| Crystal | Space group | Functional | Average Na-site bond length (4 nearest neighbors) [angstrom] |
|---|---|---|---|
| CsNaCdO2 | C2/m | DFT-r2SCAN | 2.268 |
| BaNaAuF6 | C2 | DFT-r2SCAN | 2.180 |
| Na2CrOCl5 | Cm | DFT-HSE06 | 2.756 |
| MgNa2SnSSe3 | Cm | DFT-r2SCAN | 2.812 |
| Na2CaCl4 | C2/m | DFT-r2SCAN | 2.739 |
| NaC2S2 | C2/m | DFT-r2SCAN | 2.965 |